Computed values

| Formula | System | Theory | Remark | Size of the quadrupole coupling C_Q of ²H (mean over the 7 sites where it's bonded to 1 Ga and 1 Zn) [MHz] | Size of the quadrupole coupling C_Q of ²H (mean over the 3 sites where it's bonded to 2 In) [MHz] | Size of the quadrupole coupling C_Q of ²H (mean over the 7 sites where it's bonded to 1 In and 1 Zn) [MHz] |
|---|---|---|---|---|---|---|
| low-density a-InGaZnO₄ (ρ = 5.24 g/cm³) | H on metal at an O vacancy holding one H (charge +1) | LAK on r2SCAN geometries | such values missed their lab check, which had only other elements; a learned potential made the glass; some sites aren't minima in HSE06; some sites include a lasting rearrangement of the glass | 0.084 | 0.060 | 0.057 |